DFT results

Within G0W0 from r²SCAN + r²SCAN relaxation energies, a Ru interstitial (Ru_i) in zinc-blende GaP (space group F-43m) (remark: a lower state may be missing; less sure for a partly filled d or f shell; not converged with the cell's size; not checked against measurements) is found to have a (2+/1+) level relative to the valence band maximum of 0.66 eV.
Within hybrid DFT (HSE06), P on O's site in alpha-Al2O3 (space group R-3c) (in its lowest form at each charge) (remark: not checked against measurements) is found to have a (0/1−) level relative to the valence band maximum of 4.41 eV, a linear pressure coefficient of ε(0/-1) − E_VBM of 18 meV/GPa and a ∂(E_CBM − ε(0/-1))/∂P of 33 meV/GPa.